formula	symmetry	theory	heat of formation [eV atom⁻¹]
CrCo4Ga3	P4/mmm	DFT (PBEsol)	-0.22